Within HSE06, a Ti atom occupying a Hf lattice site (TiHf) in o-hafnium dioxide in Pca2₁, no. 29 (most stable geometry for each charge state) (remark: the supercell may bias an open shell's anisotropy; not checked against measurements) is found to have a hydrostatic strain-induced shift in formation energy for charge state q = -1 at ΔV/V = -1.5%, with EF at the valence band maximum of -24 meV, a hydrostatic strain-induced shift in formation energy for charge state q = -1 at ΔV/V = +1.5%, with EF at the valence band maximum of 21 meV, a formation energy at -2% (001) biaxial strain relative to the unstrained crystal, charge state -1, Fermi level at the valence band maximum of -117 meV, a formation energy at +2% (001) biaxial strain relative to the unstrained crystal, charge state -1, Fermi level at the valence band maximum of 46 meV, a ΔEf (q = -1, EF = E_VBM) at -1% strain under uniaxial stress along [100] of -27 meV and a ΔEf (q = -1, EF = E_VBM) at +1% strain under uniaxial stress along [100] of 20 meV.